Simulation summary

## the reaction Rh(cod)(Cp)* → Rh(cyclo[CH2CH2CHCHCH2CHCHCH])(Cp)* + H* on Rh(211), cod: 1,5-cyclooctadiene
RPBE//rev-vdW-DF2 results
transition-state level on the energy profile, with the gas-phase reactant as zero: 0.71 eV

## the reaction SiH4* → SiH3* + H* on Si-terminated tetragonal MoSi2(112) precovered with 12.1 O per nm², 1.24 nm² cell
RPBE//rev-vdW-DF2 results
remark: the layer has a lower arrangement that the search missed; the barrier may be too high, as the path starts above the reactants' lowest state; the surface itself rearranges; the layer rearranges into a higher form than its reference, and a lower one may exist; may include a further rebuilding of the surface
transition-state level on the energy profile, with the gas-phase reactant as zero: 1.14 eV

## reaction Ru(cymene)(chd)* → Ru(cyclo[C(C(CH3)2)CHCHC(CH3)CHCH])(chd)* + H* on Ru(0001) precovered with 3.8 NH per nm², 1.59 nm² cell, chd: 1,3-cyclohexadiene, cymene: p-cymene
r²SCAN+rVV10//rev-vdW-DF2 results
remark: the same calculation in rev-vdW-DF2 missed its lab check on clean surfaces' barriers; the barrier may be too high, as the path starts above the reactants' lowest state; any barrier to entering the layer is left out
transition-state level on the energy profile, with the gas-phase reactant as zero: -0.96 eV

## the reaction WO2I2* → WO2I* + I* on Si-terminated tetragonal WSi2(112)
rev-vdW-DF2 results
remark: this method missed its lab check; the saddle is mainly another motion than the bond's breaking
transition-state level on the energy profile, with the gas-phase reactant as zero: -3.01 eV

## C$_{2}$H$_{4}$(a) → CH$_{2}$CH(a) + H(a) on the Mo(110) surface with a preadsorbed oxygen density of 8.0 atoms/nm², cell cross-section 1.12 nm^2
optB88-vdW//rev-vdW-DF2 results
remark: the same calculation in rev-vdW-DF2 missed its lab check on clean surfaces' barriers; the layer rearranges into a higher form than its reference, and a lower one may exist; any barrier to entering the layer is left out
transition-state level on the energy profile, with the gas-phase reactant as zero: -0.34 eV

## elementary step C$_{2}$H$_{6}$* → 2CH$_{3}$* on TiN(100) (N/Ti-terminated)
RPBE//rev-vdW-DF2 results
transition-state level on the energy profile, with the gas-phase reactant as zero: 3.37 eV

## reaction Cu(hfac)(vtms)* → Cu(hfac)* + vtms* on Al-terminated θ-CuAl2(001) precovered with 15.9 Al per nm², 1.83 nm² cell, hfac: hexafluoroacetylacetonate, vtms: vinyltrimethylsilane, SiC5H12
optB88-vdW//rev-vdW-DF2 results
remark: the same calculation in rev-vdW-DF2 missed its lab check on clean surfaces' barriers; the surface itself rearranges; only an estimate, as no saddle converged; further bonds break past the saddle
transition-state level on the energy profile, with the gas-phase reactant as zero: -2.92 eV

## the reaction CH3CH(CH3)CH3* → CH3CH(CH2)CH3* + H* on Al-terminated RuAl(100)
RPBE//rev-vdW-DF2 results
transition-state level on the energy profile, with the gas-phase reactant as zero: 1.87 eV

## the reaction C2H6* → 2 CH3* on Al/Ni-terminated NiAl(110)
RPBE//rev-vdW-DF2 results
remark: the surface itself rearranges
transition-state level on the energy profile, with the gas-phase reactant as zero: 3.18 eV

## the reaction SiCl3N(C(CH3)(NCH3))(CH3)* → Me-amd* + SiCl3* on Si-terminated IrSi(011) (axes b < a < c), Me-amd: N,N'-dimethylacetamidinate
r²SCAN+rVV10//rev-vdW-DF2 results
remark: the same calculation in rev-vdW-DF2 missed its lab check; only an estimate, as no saddle converged
transition-state level on the energy profile, with the gas-phase reactant as zero: -0.92 eV

## SiH$_{3}$I* → SiH$_{3}$* + I* on Si/Ti-terminated Ti$_{5}$Si$_{3}$(0001)
r²SCAN+rVV10//rev-vdW-DF2 results
remark: the same calculation in rev-vdW-DF2 missed its lab check; run without spin, with rev-vdW-DF2's change with spin added; the program warned about an electronic state; it probably has a faster way to split
transition-state level on the energy profile, with the gas-phase reactant as zero: -2.49 eV

## surface reaction SiFI3* → SiI3* + F* on the Si-terminated PtSi(011) surface (axes b < a < c)
optB88-vdW//rev-vdW-DF2 results
remark: the same calculation in rev-vdW-DF2 missed its lab check; the path may rise further; only an estimate, as no saddle converged; further bonds break past the saddle
transition-state level on the energy profile, with the gas-phase reactant as zero: -0.59 eV